Calculated properties

With r2SCAN + transition-state theory with r2SCAN vibrations, we obtain for Zr4Al3 (P6/mmm) (0.2 at.% Al-rich) (remark: this method missed its lab check on diffusion in compounds; leaves out a mechanism that could be faster; a lower path may exist) an activation energy for net-transport (non-tracer) diffusion of Zr along the c axis at 300 °C of 1.95 eV, a base-10 logarithm of the net-transport diffusion coefficient of zirconium along [001], as distinct from its tracer value, in cm²/s at 100 °C of -29.6, a base-10 logarithm of the net-transport diffusion coefficient of zirconium along [001], as distinct from its tracer value, in cm²/s at 300 °C of -20.4, a base-10 logarithm of the net-transport diffusion coefficient of zirconium along [001], as distinct from its tracer value, in cm²/s at 400 °C of -17.9, a pre-exponential factor of the net-transport (non-tracer) diffusion coefficient of Zr along the c axis of 0.0005 cm²/s and an activation volume ΔV* of the net-transport diffusion coefficient of Zr along c (not the tracer coefficient) of 0.42 atomic volumes.